{"compound": "Sr substituting for Hf paired with an O vacancy at the 180° domain wall on (100) in polar orthorhombic (Pca2₁) Hf0.5Zr0.5O2", "system": "tetragonal displacement pattern reversed, zero shift between polar layers, layered cation ordering alternating along the c axis, defect pair with q = 0 at (0, 0, 0) and (0.25, -0.25, 0.25) in nonpolar parent coordinates, O site of coordination number 3, areal pair density 1/(51 Å²) on the wall", "method": "r2SCAN on r2SCAN+rVV10 geometries", "remark": "not checked against measurements", "absolute difference in defect energy between the two domains [eV]": 0.007}
{"compound": "La-doped 180° (010) domain wall (La on the Hf site) in the polar orthorhombic Pca2_1 phase of Hf0.5Zr0.5O2", "system": "tetragonal pattern kept, polar layers in register, cations ordered in planes alternating along c, -1% biaxial strain across the polar axis, charge -1, defect at (0, 0, 0) of the non-polar parent cell, one defect per 53 Å² of wall", "method": "r2SCAN+rVV10", "remark": "not checked against measurements; uncorrected for its images' field, which can attract the wall", "absolute difference in defect energy between the two domains [eV]": 0.000}